Simulation summary

crystal, functional, remark, result
cubic sodium selenide (111) with a rhombohedral bismuth telluride (0001) overlayer, r2SCAN+rVV10, -, separation work 0.25 J m-2; shortest distance across the interface 3.15 Å; interface dipole potential step ΔV 0.47 eV
P6/mmm YCu5(0001) on R-3m GeSb2Te4(0001), r2SCAN+rVV10, this method failed a lab check: work of separation, separation work 1.50 J m-2
orthorhombic cesium lead bromide (010) with a cubic thorium mononitride (100) overlayer, r2SCAN+rVV10, this method failed a lab check: work of separation, separation work 1.34 J m-2
tetragonal Zr2Ni(110) with an A15 trichromium silicide (100) overlayer, r2SCAN+rVV10, -, separation work 4.46 J m-2; shortest distance across the interface 2.43 Å; work function of Cr3Si minus that of Zr2Ni 0.55 eV